Computed values

When Zn3Fe2Ce [P6/mmm] is calculated with r²SCAN (remark: doubtful), the ΔEf is -0.1 eV/atom.
When Sn3Pb4S7 [Imm2] is calculated with PET-OMAD-S (machine-learned potential), the ΔEf is -0.5 eV/atom.
We ran MACE-MPA-0 (machine-learned potential) on Ag5ScAs [P4/mmm] and found that its bulk modulus B is 69 GPa.
We ran SevenNet-0 (machine-learned potential) on ZrK2I4Br2 [I4/m] and found that its average volume per atom is 42 Å³ per atom.
When Pb2TlF5 [I4/mmm] is calculated with r2SCAN+rVV10, the lowest ω_opt(Γ) (< 0 if imaginary) is 41.20 cm-1.
We ran PBEsol on Ti3SrBa2O9 [Amm2] and found that its distance from barium to the furthest atom in its first coordination sphere is 2.891 Å.
We ran RS-DDH on C11H8BrN3O [P-1] (under an applied pressure of 1 GPa) and found that its calculated min. direct gap is 4.331 eV.
We ran PBEsol on PtSbS [P213] (at 2 GPa) and found that its density of electronic states g(E) within roughly 0.4 eV on either side of the Fermi level is 0.418 states/eV per atom.
We ran DD-r2SCANH on CaSrNI [P63mc] and found that its calculated band gap Eg is 3.6 eV.
We ran r²SCAN on NiAs-type zirconium monotelluride and found that its theoretical density is 7.530 g/cc, its mean nearest-neighbour (NN) spacing is 2.931 Å, its cell parameter a is 3.763 Å, its unit cell dimension c is 7.872 Å and its mean bond length between the Zr site and its 6 nearest neighbours is 2.931 Å. Experiment gives it a = 3.95 Å (NiAs type).
We ran MS-PBEl on MgIrAgIn [P42/mmc] and found that its density of electronic states g(E) within roughly 0.4 eV on either side of the Fermi level is 0.380 states/eV per atom.
We ran HSE06 on Sc2GaF9 [P-3m1] (-1.2% uniaxial strain along [0001]) (remark: doubtful: two programs disagree under PBEsol) and found that its average electron effective mass is 4.08 m_e.